Computed values

formula & symmetry & system & functional & remark & result \\
\hline
Fe3CoPt4 & P4/mmm & (110) surface, 3.8 Å film & HISS & doubtful: the cells may be in different spin or electronic states, so their differences needn't come from the stated change & net magnetic moment μ 1.8 Bohr magnetons per atom \\
CoPbO6At & P312 & - & SOGGA & doubtful: the gap is so narrow that the bands may be crossed or inverted & calculated minimum direct band gap 0.407 eV \\
In2GaAs2Sb & P-3m1 & - & vdW-DF2 & - & calculated E_g 0.0 eV \\
Zr3AlN2 & P63/mmc & Sn substituting for Zr (6-fold site), 1 in 24 & r²SCAN+SOC & doubtful: the cell's symmetry or starting geometry may have kept it from a lower structure & electronic density of states near the Fermi level (within about 0.4 eV) 0.434 states/eV per atom \\
MnFeAs & F-43m & Mg substituting for Mn, 1 in 8 & optB86b-vdW & doubtful: it includes the strain energy of another functional's geometry & substitution energy E_sub 0.6 eV \\
K3NaO2 & P-3m1, #164 & - & optB86b-vdW & - & electron effective mass m* 0.33 m_e \\
BaRhPdBi2 & P2_1/m, #11 & - & DFT (LDA) & - & calculated E_g 0.0 eV \\
InGa2N2As & P3m1 & neutral As-on-In antisite (site 1 of 2), 48-atom cell & DFT-r2SCAN & - & calculated HOMO-LUMO gap 0.000 eV \\